Q: What does r2SCAN meta-GGA give for the (0001) surface of Nb3AlC2 (P63/mmc) (ending in Nb over C)?
A: The WF is 4.71 eV.

Task: estimate the r²SCAN with HSE06 band edges result for N on O's site in HoTaO4 (C2/c) (site 8f at 0.24 0.47 0.21).
Answer: emission linewidth at room temperature for electron capture by the 0 charge state 0.68 eV

Q: What does r2SCAN meta-GGA give for the (011) surface of Ba3Al2Sn2 intermetallic (Immm, no. 71) (top layer half a plane of Ba, then Ba and Sn)?
A: The outward shift δz of outer Ba atoms with respect to mid-slab is -0.30 Å.

Task: estimate the r²SCAN+rVV10 result for the rock-salt EuS (111) surface (top layer half a plane of Eu, then S).
Answer: average surface stress (fxx + fyy)/2 (positive in tension) -0.3 N/m

Task: estimate the HSE06 hybrid DFT result for the (010) surface of SnB5O7F3 (Cmc21) (ending in 2 F over F, from the bulk band edges).
Answer: E_vac − E_CBM 2.22 eV

Task: estimate the r2SCAN meta-GGA result for the YScGeO5 (110) surface (C2/c, no. 15) (top layer O, then YGeO, from the bulk band edges).
Answer: E_vac − E_CBM 2.17 eV

Task: estimate the r²SCAN with HSE06 band edges result for Nd on Ag's site in KAgO (I4/mmm) (remark: further charges may be stable).
Answer: PL band width W(300 K) for hole capture by the +1 state 0.49 eV

Q: What does r²SCAN with HSE06 band edges give for a substitutional Al impurity at the Ge site in Sr3GeO5 (P4/ncc, no. 130) (remark: further charges may be stable)?
A: The emission linewidth at room temperature for electron capture by the 0 charge state is 0.59 eV.